Task: estimate the HSE06 (relaxed in HSE06) result for H interstitial in amorphous In-Al-Zn-O (In:Al:Zn = 3:1:2) (average over samples, Fermi energy at the conduction band bottom, with respect to ½H2) (remark: a learned potential made the glass; the activation energy is too high, to judge by measurements on In-Ga-Zn oxides).
Answer: E_form,min + E_mig (long-range), charge +1 0.27 eV

Q: What does DFT-HSE06 give for H interstitial in amorphous In-Ga-Zn-O (In:Ga:Zn = 1:1:4) (Δμ = 0 relative to ½H2, EF = CBM, sample 4 with 156 atoms) (remark: a learned potential made the glass; the activation energy is too high, to judge by measurements)?
A: The E_form,min + E_mig (long-range), charge +1 is 0.24 eV.